Calculated properties

According to AM05, TiAu2 in P4/nmm has a calculated band gap of 0.00 eV. At the DFT-PBEsol level, a (11-20) film of PdAgSn2 (about 10 Å thick, with Ga for the outermost Sn) shows a calculated band gap of 0.00 eV.